When FeO$_6$PtSr (P312, trigonal) is calculated with r²SCAN, the V/N is 13.2 A^3/atom.
We ran r2SCAN+rVV10 on PRbSe$_4$Sn (P2$_1$/m, monoclinic) and found that its V/N is 29.2 A^3/atom.